Crystal & System & Theory & Remark & Result \\
\hline
Si$_2$H$_6$* → 2 SiH$_3$* on Si-precovered Ru(10$\bar{1}$5) (5.9 Si/nm²) & 1.35 nm² cell & harmonic transition-state theory on r2SCAN+rVV10//rev-vdW-DF2 & the same calculation in rev-vdW-DF2 missed its lab check on clean surfaces' barriers; an adsorbate has partly split; an adsorbed state may be short-lived; it may split as it lands & log10(k$_f$/s⁻¹) at 200 °C 10.0; log10(k$_f$/s⁻¹) at 300 °C 10.5; log10(k$_f$/s⁻¹) at 400 °C 10.8 \\
the reaction Al(CH3CH(CH2)CH3)2(Me-amd)* → Al(CH3CH(CH2)CH3)(Me-amd)* + CH3CH(CH2)CH3* on Al/Cu-terminated θ-CuAl2(101) & Me-amd: N,N'-dimethylacetamidinate & harmonic transition-state theory on rev-vdW-DF2 & this method missed its lab check on barriers & log10(k$_f$/s⁻¹) at 200 °C 8.6; log10(k$_f$/s⁻¹) at 300 °C 9.3; log10(k$_f$/s⁻¹) at 400 °C 9.8; log10 of the reverse rate coefficient in s⁻¹ per surface site at 300 °C, for unit coverages of the reacting species 5.2; log10 of the reactive sticking coefficient at 300 °C 0.0 \\